Compound; Symmetry; Case; Functional; Remark; Result
CuZn2AlS4; I-42m; -; HSE06; -; theoretical band gap 3.10 eV
strontium magnesium tin nitride (SrMg3SnN4); Cm; -; SevenNet-0 (machine-learned potential); without LO-TO splitting; highest zone-center phonon frequency 622 cm⁻¹
BVO4; I4_1/amd; -; HSE06; -; theoretical band gap 2.38 eV
wurtzite CdO; -; +2% axial strain in the [1-100] direction; r2SCAN; -; "energy relative to the unstrained cell 0.916 meV/atom; uniaxial stress, positive in tension 0.805 GPa"